| crystal | space group | functional | E$_{form}$ [eV/atom] | measured |
|---|---|---|---|---|
| Np2KRb2O7 | No. 2 | r2SCAN+U | -2.75 | - |
| GaFeMn$_{2}$N | C2/m, no. 12 | r2SCAN | -0.33 | - |
| LaIrBN | P4/nmm | r2SCAN | -1.24 | - |
| Pu$_{2}$PaTl$_{3}$S$_{6}$ | C2/m, no. 12 | r2SCAN+rVV10 | -1.46 | - |
| Zn$_{3}$Zr$_{5}$ | Cmmm, no. 65 | r2SCAN | -0.15 | - |
| TaBiCa$_{2}$O$_{6}$ | P2$_{1}$/m, no. 11 | r2SCAN | -2.72 | - |
| Li4CuWO6 | C2 | r2SCAN+U | -2.06 | - |
| Pd$_{6}$NiCo | P4/mmm, no. 123 | r2SCAN | 0.02 | - |
| W$_{4}$Mn$_{4}$La$_{3}$Sr$_{5}$O$_{24}$ | P1, no. 1 | r2SCAN+U | -2.85 | - |
| PbTe2 | I4/mcm | r2SCAN+rVV10 | -0.28 | - |
| Ru$_{2}$Ba$_{2}$P$_{2}$N | C2/m, no. 12 | r2SCAN | -0.91 | - |
| Mn$_{4}$GeP | Pnma, no. 62 | r2SCAN | -0.38 | - |
| Ac4SeS5 | Immm | r2SCAN+rVV10 | -2.42 | - |
| Ca$_{3}$PI$_{3}$ | I4$_{1}$32, no. 214 | r2SCAN+rVV10 | -1.76 | - |
| Cu$_{5}$Pt$_{6}$Ge | Cmmm, no. 65 | r2SCAN | -0.25 | - |
| Sc$_{2}$LaGe$_{4}$ | Immm, no. 71 | r2SCAN | -0.79 | - |
| Sn$_{2}$Ni$_{3}$ | R$\bar{3}$m, no. 166 | r2SCAN | -0.18 | Sn2Ni3 (γ): formation enthalpy -192.3 kJ/mol |
| NpBa$_{2}$Na$_{3}$O$_{6}$ | C2/m, no. 12 | r2SCAN+U | -2.59 | - |
| IrCo | Cm, no. 8 | r2SCAN | 0.03 | - |
| CuAu5 | Cmmm | r2SCAN | -0.01 | - |
| NpRb$_{2}$I$_{2}$Cl$_{4}$ | C2/m, no. 12 | r2SCAN+rVV10 | -2.01 | - |
| Sc$_{2}$BiRb$_{3}$Se$_{6}$ | C2/m, no. 12 | r2SCAN+rVV10 | -1.55 | - |
| SrTe$_{3}$ | P4/mmm, no. 123 | r2SCAN+rVV10 | -0.92 | - |
| Fe7GaAl4 | P-3m1 | r2SCAN | -0.17 | - |
| Al$_{2}$ZnPdSc$_{4}$ | R$\bar{3}$m, no. 166 | r2SCAN | -0.55 | - |
| Ga$_{3}$ZnPt$_{4}$Ca$_{2}$ | P$\bar{4}$m2, no. 115 | r2SCAN | -0.93 | - |
| GaInSr$_{2}$N | P2$_{1}$/m, no. 11 | r2SCAN+rVV10 | -0.67 | - |
| Co$_{3}$Ta$_{2}$Ge | P6$_{3}$/mmc, no. 194 | r2SCAN | -0.23 | - |
| Mg$_{3}$Ge$_{6}$P$_{8}$ | P4$_{3}$32, no. 212 | r2SCAN | -0.28 | - |
| Ba6Au2HI3 | C2/m | r2SCAN+rVV10 | -1.13 | - |
| Sc3ZrIr | C2/m | r2SCAN | -0.44 | - |
| Tm5Pt4 | Pnma | r2SCAN | -1.34 | - |